First-principles data

GW (G₀W₀@PBE) run on hexagonal InGaS2 in P-6m2 finished: theoretical minimum direct band gap = 1.875 eV